Pb3HfZrTiO9 (space group Cm, #8) / r2SCANh / computed E_gap: 3.9 eV